Computed values

| formula | symmetry | system | theory | density of states N(E) averaged over approximately EF ± 0.4 eV [states/eV per atom] |
|---|---|---|---|---|
| GaCuMg4 | C2/c, no. 15 | neutral Mg self-interstitial, 24-atom cell | r²SCAN+SOC | 0.331 |
| ZnNiRhHf | I-4m2, no. 119 | Hf-site Mo, 1 in 8 | HSE | 0.314 |
| Ru6NbTa2Ti3 | P4mm, no. 99 | neutral vacant Ti site (site 1 of 3), 24-atom cell | r²SCAN+rVV10 | 0.543 |
| IrSr3N3 | P6_3/m, no. 176 | N-site C, 1 in 12 | TM | 0.604 |
| Ni5Ir4 | I4/mmm, no. 139 | - | r²SCAN+rVV10 | 1.371 |
| ZnY6Te2 | P-62m, no. 189 | Te-site Se, 1 in 6 | r²SCAN | 1.167 |
| SnPt6Zr | P4/mmm, no. 123 | - | GGA-PBEsol | 0.312 |
| PdIrMg4Ge2 | P-6m2, no. 187 | neutral vacant Pd site, 32-atom cell | HSE | 0.189 |